crystalline Os$_3$Zn electrode on ZrO$_2$, with 4.5 O/nm² at the interface
functional: DFT-r2SCAN
remark: a learned potential made the glass
vacuum WF of the gate electrode with the dielectric removed: 5.656 eV
unrelaxed work of adhesion: 1.449 J/m2

Re$_3$Ti electrode on ZrO$_2$
functional: DFT-r2SCAN
remark: a learned potential made the glass
vacuum WF of the gate electrode with the dielectric removed: 3.842 eV
unrelaxed work of adhesion: 3.643 J/m2

crystalline Ir$_3$Tc electrode on Al$_2$O$_3$, with 2 O/nm² at the interface
functional: DFT-r2SCAN
remark: a learned potential made the glass
vacuum WF of the gate electrode with the dielectric removed: 5.688 eV
unrelaxed work of adhesion: 1.549 J/m2

Pd$_3$Os electrode on HfO$_2$
functional: DFT-r2SCAN
remark: a learned potential made the glass
vacuum WF of the gate electrode with the dielectric removed: 4.676 eV
unrelaxed work of adhesion: 1.216 J/m2

crystalline Ti electrode on ZrO$_2$, with 2 O/nm² at the interface
functional: DFT-r2SCAN
remark: a learned potential made the glass
vacuum WF of the gate electrode with the dielectric removed: 4.070 eV
unrelaxed work of adhesion: 4.831 J/m2

PdSi$_3$ electrode on ZrO$_2$
functional: DFT-r2SCAN
remark: a learned potential made the glass
vacuum WF of the gate electrode with the dielectric removed: 4.700 eV
unrelaxed work of adhesion: 1.831 J/m2

Hf3Sn on amorphous Al2O3
functional: DFT-r2SCAN
remark: a learned potential made the glass
vacuum WF of the gate electrode with the dielectric removed: 3.765 eV
unrelaxed work of adhesion: 2.042 J/m2

crystalline Nb$_3$AlN$_4$ electrode on Al$_2$O$_3$
functional: DFT-r2SCAN
remark: a learned potential made the glass
vacuum WF of the gate electrode with the dielectric removed: 4.065 eV
unrelaxed work of adhesion: 1.856 J/m2